Computed values

| formula | space group | theory | maximum long-time d-shell magnetic moment in the paramagnetic phase [μB] | largest instantaneous d-shell moment m<sub>inst</sub> [μB] |
|---|---|---|---|---|
| Sr2NiO2F2 | I4/mmm | PBEsol+DMFT | 1.825 | 1.873 |